Computed values

Calculations on the (110) facet of Zr-Nb-Pd compound Zr4NbPd3 [P4/mmm] (12.0 Å slab) with r2SCAN yield a work function of 3.87 eV.
With r2SCAN+SOC, we obtain for the (110) surface of CaYPt2 [P4/mmm] (4.9 Å film) a work function of 2.92 eV.
Calculations on the (110) facet of Pd-Au-Cu compound Pd2AuCu3 [P4/mmm] (6.4 Å slab) with HSE06 yield a work function of 4.98 eV.
With mBEEF, we obtain for the (001) facet of Ag-Al compound Ag3Al [C2/c] (7.0 Å slab) a work function of 4.70 eV.
Calculations on the (110) facet of Rh-Co compound RhCo [I4_1/amd] (6.4 Å slab) with r2SCAN yield a work function of 4.60 eV.
Calculations on the (100) surface of CaAuInGa [C2/m] (5.2 Å film) with HISS yield a work function of 3.32 eV.
Calculations on the (110) facet of Ni-Cu compound NiCu4 [I4/m] (11.9 Å slab) with r2SCAN yield a work function of 4.41 eV.
With r2SCAN, we obtain for a (100)-cut slab of Sr-Mg-Pt-Ga compound SrMg2PtGa (thickness ≈ 9 Å) a work function of 3.39 eV.
Calculations on a (001)-cut slab of barium lanthanum oxide Ba2LaO3 (slab thickness of about 12 Å, indexed in the ordered cell, Ba atoms nearest the surface replaced with Sr) with r2SCAN yield a work function of 2.92 eV.
With TM, we obtain for the (110) surface of L10 CoNi [P4/mmm] (8.6 Å film) a work function of 4.78 eV.
Calculations on the (11-20) surface of Ni2AuSn4 [R-3m] (4.2 Å film) with BEEF-vdW yield a work function of 4.61 eV.
With r2SCAN, we obtain for the (11-20) facet of Ca-Pt-Ga compound CaPtGa [P-6m2] (6.4 Å slab) a work function of 3.55 eV.
With r2SCAN+SOC, we obtain for the (001) facet of hafnium carbide Hf2C [Fd-3m] (13.8 Å slab) a work function of 3.67 eV.
Calculations on the (010) facet of Ba-Ca-Sn compound BaCaSn [Pnma] (7.9 Å slab) with PBEsol yield a work function of 3.14 eV.
With optB88-vdW, we obtain for the (001) facet of Ag-Cu compound Ag8Cu [P-1] (12.2 Å slab) a work function of 4.27 eV.
With r2SCAN, we obtain for a (10-10) film of Zr6VGa2 (about 13 Å thick (on the ordered crystal's own axes), with In for the outermost Ga) a work function of 3.85 eV.
Calculations on the (100) facet of calcium lanthanum arsenide CaLa2As2 [P4/mbm] (4.0 Å slab) with r2SCAN yield a work function of 3.07 eV.
Calculations on the (100) facet of calcium magnesium phosphide CaMgP [I4/mmm] (10.2 Å slab) with r2SCAN+D4 yield a work function of 3.39 eV.
Calculations on the (001) facet of Ca-Mg compound Ca4Mg [I4/m] (10.0 Å slab) with HSE06 yield a work function of 2.78 eV.
With HISS, we obtain for the (010) facet of calcium zirconium nitride CaZr5N6 [C2/m] (4.9 Å slab) (remark: doubtful) a work function of 2.75 eV.
With HSE12s, we obtain for the (001) facet of Re-Al compound ReAl12 [Im-3] (11.2 Å slab) a work function of 3.97 eV.
Calculations on the (11-20) facet of Ba-Pd-Ga compound BaPd2Ga [P6_3/mmc] (8.8 Å slab) with r2SCAN+SOC yield a work function of 3.05 eV.
With BEEF-vdW, we obtain for the (100) surface of LaTaGe [P4/nmm] (4.0 Å film) a work function of 3.29 eV.
Calculations on Sc5GeSe5(100) surface [C2/m] (11.4 Å slab) with r2SCAN yield a work function of 3.76 eV.
Calculations on the (001) facet of Ru-Al compound RuAl12 [Im-3] (11.2 Å slab) with r2SCAN yield a work function of 4.06 eV.
Calculations on the (10-10) facet of Mo-Cr compound MoCr2 [P6_3/mmc] (12.4 Å slab) with PBEsol yield a work function of 4.56 eV.
With LDA, we obtain for a (0001)-cut slab of Ni-Sn compound Ni2Sn3 (thickness ~12 Å, Al replacing the outermost Sn atoms) a work function of 4.43 eV.
Calculations on the (110) facet of Ru-Sn compound RuSn [Pm-3m] (18.1 Å slab) with optB88-vdW yield a work function of 4.86 eV.
With PBEsol, we obtain for Sn3Ge4C(11-20) surface [P3m1] (6.1 Å slab) a work function of 4.31 eV.
With HSE12s, we obtain for the (11-20) facet of copper iridium sulfide CuIrS2 [R-3m] (3.6 Å slab) a work function of 5.10 eV.
With HSE12s, we obtain for the (100) facet of Sr-Zn-In-Ga compound SrZn2InGa [I4mm] (6.6 Å slab) a work function of 3.61 eV.
Calculations on RuPS(001) surface [P2_1/c] (8.1 Å slab) with PBEsol yield a work function of 4.98 eV.